HSE06 on r²SCAN geometries predicts that an O atom (bonded to 2 In, 1 Ga and 1 Zn; 3.15 Å from the defect) at an O vacancy (charge +2; the missing O was bonded to 1 In and 2 Ga; nearest metals Ga at 1.9 Å, Ga at 2.2 Å, In at 2.3 Å, Zn at 2.8 Å and Zn at 2.9 Å) in amorphous InGaZnO4 (remark: such values missed their lab check; a learned potential made the glass) has a ¹⁷O quadrupolar coupling constant C_Q of -1.27 MHz.